## HfSnS2Te2, sheet, +3% uniaxial strain in its plane, at right angles to a shortest lattice vector
DFT-r2SCAN results
D(E) averaged from about 0.2 eV below to about 0.2 eV above EF: 0.235 states/eV per atom

## Y2AuAlTe5 in No. 156
rev-vdW-DF2 results
formation energy: -0.77 eV atom⁻¹

## LiFeF4 in I41/amd
DFT-PBE results
remark: not the ground state; doubtful
calculated band gap Eg: 1.09 eV

## BiS2 in P-3m1
r2SCAN+D3(BJ) results
D(E) averaged from about 0.2 eV below to about 0.2 eV above EF: 0.724 states/eV per atom
mean Fermi velocity ⟨vF⟩: 4.919 10⁵ m/s
relative energy E_rel (reference: C2/m structure): 282.6 meV/atom

## ZnBi2Te4, nanosheet, biaxial in-plane strain ε = +2.4%
DFT-PBE results
remark: doubtful
reciprocal of the direction-averaged inverse hole effective mass: 0.413 m₀

## Ag5PS4I2 in No. 38, -1% isotropic strain within the (001) plane
DFT-PBEsol results
calculated smallest valence-to-conduction band gap at the same k-point: 1.300 eV

## InSbNP in P3m1, -1% biaxial strain in the (0001) plane
PBE+D3(BJ) results
remark: doubtful: the gap is so narrow that the bands may be inverted
reciprocal of the direction-averaged inverse hole effective mass: 0.519 m₀

## cubic perovskite potassium tin iodide in No. 221
DFT-r2SCAN results
remark: doubtful: the k-mesh, or the interpolation on it, may be too coarse
lowest ω_opt(Γ) (< 0 if imaginary): -46.94 cm^-1

## Sr3CuFe2O6 in P4/mmm, +0.8% biaxial strain in the (001) plane
DFT-PBEsol results
length of lattice vector a: 3.885 Å
unit-cell edge length c: 10.29 Å
density: 5.710 g/cm3
average distance from each atom to its closest neighbor: 2.098 Å
smallest first-neighbour distance of oxygen: 1.943 Å
longest center-to-vertex distance in the O coordination polyhedron: 1.944 Å

## MgZn7Se8 in No. 6
SevenNet-l3i5 (machine-learned potential) results
modulus of rigidity (Hill average): 19.37 GPa
Young's modulus E in the Hill approximation: 51.96 GPa

## HfZrCN in No. 160, -3% isotropic strain within the (0001) plane
SevenNet-l3i5 (machine-learned potential) results
energy relative to the unstrained structure: 34.08 meV/atom
mean in-plane stress (negative in compression): -15.36 GPa

## Pb3WO5BrCl in Cmcm
PBEsol0 results
calculated smallest valence-to-conduction band gap at the same k-point: 4.397 eV